{"compound": "(Gd, Ta) co-doped monoclinic HfO2 (P21/c) with 3.12% Gd and 3.12% Ta on the cation sites", "system": "unstressed, disorder represented by a single Hf30GdTaO64 quasirandom cell", "method": "r²SCAN+rVV10", "effective coordination number (ECN) of O": 3.4, "d_mean(O), bond length [Å]": 2.127}
{"compound": "the reaction CH3N(CH2)NH2* → CH2N(CH2)NH2* + H* on Cu(111)", "method": "rev-vdW-DF2", "remark": "not checked against measurements", "surface reaction energy ΔE, each adsorbate in its own cell [eV]": 0.47}
{"compound": "the gas-phase reaction H2O + cyclo[NHSiH2NHSiH2] → NH2SiH2NHSiH2OH", "system": "second reactant: a molecular model of a silazane ring of two Si; surface modeled: silicon nitride", "method": "transition-state theory with Eckart tunneling on r²SCAN-D4//ωB97X-D3(BJ)", "remark": "not checked against measurements; a structure keeps a stray imaginary mode", "log₁₀ of the second-order rate constant (cm³ molecule⁻¹ s⁻¹) in the infinite-pressure limit at 100 °C": -19.8, "log₁₀ of the second-order rate constant (cm³ molecule⁻¹ s⁻¹) in the infinite-pressure limit at 200 °C": -18.5, "log₁₀ of the second-order rate constant (cm³ molecule⁻¹ s⁻¹) in the infinite-pressure limit at 300 °C": -17.6, "log₁₀ of the second-order rate constant (cm³ molecule⁻¹ s⁻¹) in the infinite-pressure limit at 400 °C": -16.9}
{"compound": "Hf0.5Zr0.5O2:Y,Ge (P21/c monoclinic), Y on 12.5% and Ge on 6.25% of cation sites, compensating vacancies on 3.12% of O sites", "system": "unstressed, disorder represented by a single Hf13Zr13Y4Ge2O62 quasirandom cell", "method": "DFT-LDA", "remark": "not checked against measurements", "calculated VBM–CBM gap (counting any defect levels) [eV]": 3.50}
{"compound": "bare m-HfO2(-111) surface", "system": "F atom (in F5Mo; bonded to Mo; one of 2 alike) of the adsorbed product of the step MoF6 → MoF5* + F*, surface coverage 0.76 nm⁻²", "method": "r²SCAN+rVV10", "remark": "the product may have lower forms", "bond distance R(F–Mo) [Å]": 1.85, "z − z(top heavy atom of the adsorbate-free surface) [Å]": 2.8}
{"compound": "hcp Ti(0001) interlayer of 7 atomic planes between fcc Rh(111) leads", "system": "layers given from bottom to top, coincidence supercell of 16:13:16 surface cells, strain ≤ 1%, close-packed directions rotated by 14° then 14° from one crystal to the next, leads in twin orientation", "method": "DFT (PBEsol)", "remark": "the same calculation in r2SCAN missed its lab check; an idealized interface", "work of adhesion W_ad at the Ti/upper Rh interface [J/m²]": 5.71}
{"compound": "cuprostibite (dicopper antimonide)", "system": "monocrystalline with (101) top facet, current flow in the plane of that facet and normal to [010], zero surface specularity", "method": "r²SCAN + a Boltzmann size-effect model", "remark": "not checked against measurements; its bulk resistivity comes from a calculation that missed its lab check", "resistivity of a 5 nm wide square wire at 295 K [uOhm cm]": 35.6, "resistivity of a 10 nm wide square wire at 295 K [uOhm cm]": 23.2, "resistivity of a 20 nm wide square wire at 295 K [uOhm cm]": 16.8}
{"compound": "decomposition of surface-bound CH2C(C)C(CH)CH2 to surface-bound CH2C(C)C(C)CH2 and hydrogen adatom on Ru(10-15)", "method": "harmonic transition-state theory on r²SCAN+rVV10//rev-vdW-DF2", "remark": "the same calculation in rev-vdW-DF2 missed its lab check on barriers", "base-10 logarithm of the forward reaction rate constant in s⁻¹ at 200 °C": 10.0, "base-10 logarithm of the forward reaction rate constant in s⁻¹ at 300 °C": 10.6, "base-10 logarithm of the forward reaction rate constant in s⁻¹ at 400 °C": 11.0, "log10(k_rev/s⁻¹) at 300 °C, per site at unit coverages": 4.8}